Computed values

Formula	Functional	Result
antimonene on TeO2	r2SCAN+rVV10 with HSE06 band edges	CBO (antimonene − TeO2) -0.443 eV
TeO2/MgAl2Se4 van der Waals heterostructure	r2SCAN+rVV10 with HSE06 band edges	CBO (TeO2 − MgAl2Se4) 0.333 eV
MoTeSe/WS2 van der Waals heterostructure	r2SCAN+rVV10 with HSE06 band edges	CBO (MoTeSe − WS2) -0.367 eV
MoSTe/InSe van der Waals heterostructure	r2SCAN+rVV10 with HSE06 band edges	CBO (MoSTe − InSe) 0.756 eV
HfS2/ZrS2 van der Waals heterostructure	r2SCAN+rVV10 with HSE06 band edges	CBO (HfS2 − ZrS2) 0.135 eV
GaGeTe/GeSe van der Waals heterostructure	r2SCAN+rVV10 with HSE06 band edges	CBO (GaGeTe − GeSe) -0.654 eV
CdPSe3/arsenene van der Waals heterostructure	r2SCAN+rVV10 with HSE06 band edges	CBO (CdPSe3 − arsenene) -0.315 eV
GaSe on GaTe	r2SCAN+rVV10 with HSE06 band edges	CBO (GaSe − GaTe) 0.166 eV
PdS2/ZrSe2 van der Waals heterostructure	r2SCAN+rVV10 with HSE06 band edges	CBO (PdS2 − ZrSe2) 0.884 eV
PbFI on In2Se3-oct	r2SCAN+rVV10 with HSE06 band edges	CBO (PbFI − In2Se3-oct) 1.151 eV
MoSSe/PtSSe van der Waals heterostructure	r2SCAN+rVV10 with HSE06 band edges	CBO (MoSSe − PtSSe) 0.215 eV
MgPSe3/WSi2N4 van der Waals heterostructure	r2SCAN+rVV10 with HSE06 band edges	CBO (MgPSe3 − WSi2N4) -0.575 eV